According to PET-OMat-S (machine-learned potential), CuAl5 in R-3c (remark: without LO-TO splitting) has an ω_max(Γ) of 324 cm^-1.
At the r2SCAN level, MgGeTi2O6 in R3 (remark: without LO-TO splitting) shows an ω_max(Γ) of 737 cm^-1.